{"formula": "Bi2SCl4", "sg": "I4/mcm", "xc": "HSE", "calculated band gap [eV]": 1.7}
{"formula": "NaSr3LaTi5O15", "sg": "I-42m", "xc": "HSE", "calculated band gap [eV]": 3.5}
{"formula": "PbSnCl2F4", "sg": "Cm", "xc": "HSE", "calculated band gap [eV]": 4.9}
{"formula": "ZrTeO5", "sg": "C2/c", "xc": "DD-r2SCANH with spin-orbit coupling", "calculated band gap [eV]": 4.8}